DFT results

With r2SCAN+rVV10, we obtain for cubic TlNa2SbSe3 in P2_13, no. 198 an atomic volume of 27.9 Å3/atom.